Computed values

With DFT (r2SCAN), we obtain for orthorhombic InAl3P3Sb in Pmm2 (+1% uniaxial strain along [001]) (remark: doubtful) a direction-averaged hole mass mh (harmonic mean) of 0.286 m_e.